According to WC, Rb2TaNbO6 (Imm2) (+1.12% shear strain between [010] and [100]) has a calculated energy gap of 2.36 eV.